Compound	Symmetry	System	Theory	Near-Fermi-level density of states (DOS, window half-width ≈ 0.4 eV) [states/eV per atom]	E_strain [meV atom⁻¹]	Axial stress under uniaxial loading (tensile positive) [GPa]
ordered MoReS₀.₅Se₃.₅	Cm	+1.6% uniaxial strain along [001]	r2SCAN+D3(BJ)	0.176	2.206	2.215